First-principles data

| formula | system | method | remark | result |
|---|---|---|---|---|
| reaction HfCl4(g) → HfCl3(g) + Cl(g) | - | PBE0-D3(BJ)//ωB97X-D3(BJ) | not checked against measurements | BDE(0 K) 5.18 eV |
| nonpolar orthorhombic Pbcn HfO2 co-doped with 3.12% Ta on the cation sublattice and 1.56% N on the anion sublattice | no applied stress, one SQS realization with cell contents Hf31TaO63N | HSE06 on r2SCAN+rVV10 geometries | not checked against measurements | total energy relative to the ferroelectric orthorhombic phase (Pca21) -8.6 meV per formula unit |
| thermal ALD of WSi2 on Si-terminated tetragonal WSi2(112) from WF6, then SiH3Cl | doses: 10 Pa for 2 s then 100 Pa for 10 s, with 5 s purges | a mean-field microkinetic model on optB88-vdW//rev-vdW-DF2 (worse than guessing on published processes) | this model missed its lab check; some by-products' volatility is assumed; saturation is unsure, as dense layers rebuild the surface; self-limited growth, off the film's composition | net Si growth per cycle at 300 °C 0.00 atoms/nm²; net W growth per cycle at 300 °C 0.36 atoms/nm² |
| amorphous SiO2 with 4.1 OH per nm² | etch step (*O)3SiF + HCl(g) → (*O)2SiClF + *OH (HCl breaking the Si-O back bond), at a site where one Si atom starts bonded to F at 1.59, O at 1.60, O at 1.63, O at 1.63 Å, 1.45 nm² cell | RPBE//r2SCAN+rVV10 | not checked against measurements; one patch of a glass that a learned potential made; one site of one small amorphous model; the reference surface relaxed to a lower form; the surface is metastable, as it has a lower form | initial-state adsorption energy E_ads (negative values indicate binding) -0.02 eV; ΔE from the separated reactants to the product -0.04 eV; energy change of reaction from isolated reactants to product, best site found -0.79 eV |
| am-InGaZnO4 | O atom (bonded to 1 In, 1 Ga and 3 Zn; 3.32 Å from the defect) at an O vacancy holding one H (charge -1; as H on metal; the missing O was bonded to 1 Ga and 3 Zn; nearest metals Zn at 1.8 Å, Zn at 1.9 Å, Zn at 2.0 Å, Ga at 3.0 Å and In at 3.3 Å) | LAK on r2SCAN geometries | such values missed their lab check; a learned potential made the glass; it may ionize in a larger cell; metals trap two of the electrons, and in HSE06 such forms are almost never as stable as charge +1 | ¹⁷O quadrupole coupling constant (C_Q) 2.75 MHz |
| rutile-structured TiO2 with 2 yttrium substituted for titanium and 1 missing oxygen atom per 16 formula units | energetically most favorable arrangement found, no external stress, P1 space group, axes of the rutile parent cell with a ≤ b, single-domain fixed-cell response at 0 K | PBEsol | the same calculation in r2SCAN+rVV10 missed its lab check; the rutile cell is partly reconstructed; the rutile cell can't hold a distortion that may lower it; the field probably drives it into or near another form; the cell is polar, so this may be a frozen ferroelectric's response; undoped rutile TiO2 comes out much too soft | large-signal permittivity along c over ±1 MV/cm 206; P(1 MV/cm) − P(0) along c in the stiffer sense 10.29 μC/cm²; energy storage density at 1 MV/cm in the stiffer direction along the c axis 4.97 J/cm³; electric polarisation induced by a 1 MV/cm field in the more polarisable sense of the c axis 25.98 μC/cm²; stored energy density W at E = 1 MV/cm (E ∥ c, softer sense) 13.27 J/cm³ |
| the reaction AlI* → Al* + I* on Mo(321) | - | rev-vdW-DF2 | this method puts whole depositions too far uphill | ΔEr (each adsorbed species calculated separately) -0.37 eV |
| β-silicon nitride | phosphorus on the silicon site adjacent to a hydrogen interstitial, charge +1, spin 1/2, about C1 symmetry, nucleus: P with 4 N at 1.65 to 1.66 Å, part of the defect, 3.11 Å from the atom with the most spin | HSE06 | this charge is never the stable one; the isotropic part lacks core polarization | smallest-magnitude principal value of the ³¹P hyperfine tensor 0.19 MHz; ³¹P A-tensor principal component of second-largest magnitude 0.41 MHz; largest-magnitude eigenvalue of A(³¹P) 4.97 MHz |
| Si(100)(2×1) with two H atoms per dimer (one on each Si) | etch step (*Si)2(*SiH)SnF + HF(g) → (*Si)2SnF2 + *SiH2 (HF breaking the Sn-Si dimer bond; Sn in place of the reacting Si atom), computational cell spanning 1.18 nm² in the surface plane | transition-state theory on r2SCAN+rVV10 | this method missed its lab check on barriers | log10(r/s⁻¹) for barrier crossing per vacant site from the gas at 1 Torr and 250 °C -3.0; log10(r/s⁻¹) for barrier crossing per vacant site from the gas at 1 Torr and 600 °C -0.5; log₁₀ of the surface reaction rate constant k (s⁻¹) from the adsorbed state at 25 °C -7.8; log₁₀ of the surface reaction rate constant k (s⁻¹) from the adsorbed state at 250 °C 1.1; log₁₀ of the surface reaction rate constant k (s⁻¹) from the adsorbed state at 600 °C 5.9 |
| V_O with NH added, near the amorphous Al2O3/amorphous InGa3Zn2O8 interface | 0.7 angstroms inside the Al2O3 (amorphous) from interface 1 | HISS | one site in one model; includes a wider rearrangement of the stack; not checked against measurements | energy released on binding a free NH radical (positive if bound), charge +1 throughout 4.30 eV; energy released on binding a free NH radical (positive if bound), charge 0 throughout 7.48 eV |
| the Ru vacancy on Al-terminated CsCl-type RuAl(210) | ideal cut, lowest-energy termination | PBEsol | not checked against measurements; uses lower magnetic states in which it wasn't relaxed | ΔEf^eff vs. stoichiometric bulk at 300 °C 0.50 eV |
| a single Ru adatom on Nb(100) | - | r2SCAN+rVV10 | the program warned about an electronic state | shortest adatom–Nb bond length at the saddle point of the hop with the lowest activation energy 2.36 Å; vertical distance above the clean surface's outermost atom at the saddle of the minimum-barrier hop 0.97 Å; q_Bader(TS), lowest-barrier hop -1.15 e; absolute Hirshfeld spin moment of the adatom at the saddle point of the easiest hop 0.33 μB |
| clean Si(001)-2×1 terminated by a monolayer of Ge | neutral As atom on Si's site, cell cross-section 2.36 nm² parallel to the surface | rev-vdW-DF2//r2SCAN+rVV10 | r2SCAN+rVV10 missed its lab check; may include the trapping of the dopant's carrier | ΔE(9→2), negative when favorable -0.46 eV; segregation energy from layer 9 to layer 3 (between dimer rows), negative if favorable -0.16 eV; segregation energy to the 3rd atomic layer from the 9th, under a dimer row (negative = energetically favored) -0.27 eV; fourth-layer segregation energy between the dimer rows, referenced to the ninth layer, negative if favourable -0.17 eV; segregation energy from layer 9 to layer 4 (beneath a dimer row), negative if favorable -0.30 eV; E_seg(9→6), negative = favourable -0.11 eV |
| gas-phase reaction ZrCp2Me2 + HF → ZrCpMe2F + CpH | - | PBE0-D3(BJ) | not checked against measurements | reaction enthalpy at 298 K -8.1 kJ mol⁻¹; ΔS_rxn at 298 K and 1 bar 61 J/(mol K) |
| O interstitial in a W(110)/monoclinic HfO2(010)/W(110) stack | electrode side of interface 1, 2.5 Å from the interface, 9.4×10¹³ /cm² | LAK | one site in one model; only its sign was checked against measurements | electron Schottky barrier shift (positive if the effective work function rises) 0.06 eV |
| chlorinated m-HfO2(-111), Cl areal density 9.2 × 10¹⁴ cm⁻² | reaction Hf* + 4 Cl* + 2 Hhfac(g) → Hf vacancy + HfCl2(hfac)2(g) + 2 HCl(g) at a top Hf atom (originally bonded to 4 O and 3 Cl), simulation cell with a 1.31 nm² cross-section parallel to the surface | ωB97M-V//r2SCAN+rVV10 | r2SCAN+rVV10 missed its lab check on which materials etch; includes the strain of a crowded layer; may include a rearrangement of the surface | net reaction energy per atom removed 0.81 eV |
| initially bare bixbyite In2O3(111), after adsorbing 10.1 HCl per nm² | reaction HCl(g) → HCl(surface, split or whole), 1.78 nm² cell | RPBE//r2SCAN+rVV10 | not checked against measurements; a rebuilt layer, which a real surface needn't reach | mean differential reaction energy over the range from zero to this coverage -0.78 eV; mean ΔE_rxn from 6.8 nm⁻² up to this coverage -0.40 eV |
| gaseous GeCl3(OiPr) | name: trichloro(isopropoxy)germane | r2SCAN-D4//ωB97X-D3(BJ) | not checked against measurements; the ion is at best metastable | IE_ad 9.56 eV |
| AlCl3 on fluorinated rutile GeO2(110) (5.6 terminal F and 5.6 bridging F per nm²) | adsorbed as the whole molecule, 0.93 per square nanometre | RPBE-D3//r2SCAN+rVV10 | not checked against measurements; the gap nearly closes, so it's sensitive to the cell and method; depends on the slab's thickness; counts from the monomer, though the vapour can be largely dimers; at best metastable, as a reacted form is lower in r2SCAN+rVV10 | adsorption energy (negative if bound) -0.70 eV |
| MoO2Cl2 on Si-terminated tetragonal MoSi2(112) with 7.3 preadsorbed H atoms per nm² | 1.24 nm² of surface per periodic cell | rev-vdW-DF2 | this method missed its lab check on clean surfaces; the surface itself rearranges; the layer rearranges into a higher form than its reference, and a lower one may exist; an adsorbed state may be short-lived; it may split as it lands | adsorption energy E_ads (negative = bound) -2.62 eV; coverage-induced change in adsorption energy from the clean surface (positive if weaker) 0.35 eV |
| pristine Ru(0001) | HfI4 adsorbed on a full inhibitor layer of pyridine (bound by pyridine → pyridine*; 2.5 per nm²), cell footprint 1.57 nm² | r2SCAN+rVV10 | - | nearest-neighbor distance from the molecule's I to inhibitor H 3.07 Å; precursor Hf height above the top non-hydrogen atom of the undisturbed layer 3.7 Å; Q_Bader(adsorbate) 0.02 e |
| amorphous Al2O3 with 7.2 OH per 100 Å² of surface | reaction O-H* + WCl5 → O-WCl4* + HCl at a full inhibitor layer of acetic acid (bound by AcOH + OH* → C2H3O2* + H2O; 5.4 per nm²), less one molecule per cell,, cell footprint 1.11 nm² | optB88-vdW//r2SCAN+rVV10 | not checked against measurements; one patch of a glass that a learned potential made; the reference layer relaxed to a lower form; the slab has a lower form | overall energy change of reaction from isolated reactants to isolated products -0.35 eV |
| reaction Rh(CH2CHCHCH2)Cp(g) + 1/4 CH3OH(g) → Rh(s) + CpH(g) + CH2CHCHCH2(g) + 1/4 CO(g) | - | r2SCAN+rVV10//rev-vdW-DF2 | this method missed its lab check, putting depositions too far uphill | reaction energy without zero-point or thermal corrections 0.44 eV; free energy change of the reaction at 200 °C, 1 bar of each gas -0.49 eV; free energy change of the reaction at 300 °C, 1 bar of each gas -0.67 eV; free energy change of the reaction at 400 °C, 1 bar of each gas -0.85 eV |
| α-PbO2-like TiO2 with 2 Ti → La and 1 O vacancy per 8-formula-unit cell | relaxed to zero stress, lowest-energy configuration sampled | PBEsol | the same calculation in r2SCAN+rVV10 missed its lab check; the rutile cell is probably only metastable; the rutile cell is partly reconstructed; the α-PbO2-type cell is probably only metastable; the α-PbO2-type cell is partly reconstructed; these methods wrongly put other TiO2 phases below rutile; the α-PbO2-type cell's phonons weren't tested | energy relative to rutile -132.0 meV per formula unit |